First-principles data

With DFT (r2SCAN), we obtain for an O atom (bonded to 2 In and 1 Zn; to 2 In and 2 Zn without the defect; 3.76 Å from the defect) at interstitial H (charge -1; as a hydroxyl; nearest metals Zn at 2.4 Å, Zn at 2.4 Å, Ga at 2.7 Å, In at 3.0 Å and Zn at 3.4 Å) in amorphous InGaZnO4 with a low mass density of 5.24 g cm⁻³ (remark: not checked against measurements; a learned potential made the glass; metals trap two of the electrons, and in HSE06 such forms are almost never as stable as charge +1; includes a lasting rearrangement of the glass; without the cell's charged background, about 0.2 eV higher per unit of positive charge; with the core hole its sign may differ) an initial-state contribution to the O 1s binding energy shift from the average over O atoms in the defect-free film of -0.46 eV and an initial-state O 1s core-level binding energy shift relative to the same atom in the defect-free structure of -0.40 eV.